First-principles data

When an F atom (bonded to W, and to Ga of the surface; F-W 2.17 Å, F-surface Ga 1.92 Å) of intact adsorbed WF6 on bare (101̄0) face of GaN (coverage 1.01 per nm²) is calculated with r2SCAN ΔSCF on r2SCAN+rVV10 geometries (remark: its lab check passed, but had no case like this; partly dissociated, with a bond stretched by over 18%), the F 1s binding energy (referenced to the vacuum level of the adsorbate-free surface, calibrated to one measured line) is 690.03 eV. We ran HSE06 ΔSCF on r2SCAN+rVV10 geometries on an F atom (bonded to W; F-W 1.83 Å; one of 4 alike) of intact adsorbed WF6 on fluorinated (1̄11) face of monoclinic-phase HfO₂ carrying 18.3 fluorine atoms per square nanometer (coverage 0.76 per nm²) (remark: its lab check passed, but had no case like this; the surface is metastable, as it has a lower form; a bond of the surface opens) and found that its F 1s binding energy (referenced to the vacuum level of the adsorbate-free surface, calibrated to one measured line) is 693.36 eV. When an F atom (bonded to 2 Ga of the surface) of reacted MoF6 (split into F4Mo (on Ga and O) and 2 × F (on Ga)) on adsorbate-free β-Ga₂O₃(010) (coverage 0.73 per nm²) is calculated with HSE06 ΔSCF on r2SCAN+rVV10 geometries (remark: its lab check passed, but had no case like this; the surface is metastable, as it has a lower form; other products may be lower), the F 1s binding energy (referenced to the vacuum level of the adsorbate-free surface, calibrated to one measured line) is 691.19 eV. We ran r2SCAN ΔSCF on r2SCAN+rVV10 geometries on an F atom (in F4W; bonded to W) of the adsorbed product of the step WF5* → WF4* + F* (earlier: WF6 dissociates at its bond to F) on adsorbate-free Al (111) facet (coverage 0.91 per nm²) (remark: its lab check passed, but had no case like this; not fully relaxed in its magnetic state; may be in another magnetic state; the product may have lower forms) and found that its BE(F 1s) relative to the Fermi edge with single-line experimental calibration is 684.24 eV.